DFT results

Calculations on BaAuF6 in P-1 with r2SCAN yield a vibrational free energy (50 K) of 45 meV/atom, a vibrational free energy (100 K) of 41 meV/atom, a vibrational free energy (200 K) of 25 meV/atom, a vibrational free energy (298 K) of 0.0 meV/atom, a vibrational free energy (600 K) of -118 meV/atom and a vibrational free energy (1000 K) of -333 meV/atom.

With r2SCAN+rVV10, we obtain for NaPb2LaS4 in I4/mmm a vibrational free energy (50 K) of 24 meV/atom, a vibrational free energy (100 K) of 19 meV/atom, a vibrational free energy (200 K) of -5 meV/atom, a vibrational free energy (298 K) of -41 meV/atom, a vibrational free energy (600 K) of -193 meV/atom and a vibrational free energy (1000 K) of -455 meV/atom.

Calculations on CaMg2Ga2N4 in Cm with r2SCAN yield a vibrational free energy (50 K) of 69 meV/atom, a vibrational free energy (100 K) of 68 meV/atom, a vibrational free energy (200 K) of 60 meV/atom, a vibrational free energy (298 K) of 45 meV/atom, a vibrational free energy (600 K) of -36 meV/atom and a vibrational free energy (1000 K) of -198 meV/atom.

With r2SCAN+U, we obtain for NaFe3(SO4)2(OH)6 in C2 a vibrational free energy (50 K) of 135 meV/atom, a vibrational free energy (100 K) of 134 meV/atom, a vibrational free energy (200 K) of 126 meV/atom, a vibrational free energy (298 K) of 113 meV/atom, a vibrational free energy (600 K) of 44 meV/atom and a vibrational free energy (1000 K) of -95 meV/atom.

With r2SCAN, we obtain for CsTcO4 in Pnma a vibrational free energy (50 K) of 61 meV/atom, a vibrational free energy (100 K) of 55 meV/atom, a vibrational free energy (200 K) of 33 meV/atom, a vibrational free energy (298 K) of 4 meV/atom, a vibrational free energy (600 K) of -123 meV/atom and a vibrational free energy (1000 K) of -346 meV/atom.

Calculations on NaCu(SO4)F in C2/c with r2SCAN yield a vibrational free energy (50 K) of 78 meV/atom, a vibrational free energy (100 K) of 76 meV/atom, a vibrational free energy (200 K) of 64 meV/atom, a vibrational free energy (298 K) of 46 meV/atom, a vibrational free energy (600 K) of -44 meV/atom and a vibrational free energy (1000 K) of -217 meV/atom.

Calculations on cherepanovite (rhodium monoarsenide) with r2SCAN yield a vibrational free energy (50 K) of 30 meV/atom, a vibrational free energy (100 K) of 26 meV/atom, a vibrational free energy (200 K) of 7 meV/atom, a vibrational free energy (298 K) of -23 meV/atom, a vibrational free energy (600 K) of -157 meV/atom and a vibrational free energy (1000 K) of -395 meV/atom.

With r2SCAN, we obtain for YHfSbO6 in P-31c a vibrational free energy (50 K) of 67 meV/atom, a vibrational free energy (100 K) of 66 meV/atom, a vibrational free energy (200 K) of 57 meV/atom, a vibrational free energy (298 K) of 41 meV/atom, a vibrational free energy (600 K) of -45 meV/atom and a vibrational free energy (1000 K) of -213 meV/atom.